DFT results

ωB97X-D3(BJ) predicts that gaseous FeI2(CO)4 (name: tetracarbonyldiiodoiron) has a centre-to-ligand Fe–I distance of 2.569 Å, a centre-to-ligand Fe–C distance of 1.859 Å, a narrowest C–Fe–C angle of 90 deg, a largest angle subtended at Fe by two C atoms of 180 deg, an angle between the Fe–C and Fe–I bonds of 90 deg and an I–Fe–I interatomic angle of 180 deg.
ωB97X-D3(BJ) gives gaseous FeI2⁻ (quartet, anion of: iron diiodide) a centre-to-ligand Fe–I distance of 2.512 Å and an I–Fe–I interatomic angle of 179 deg.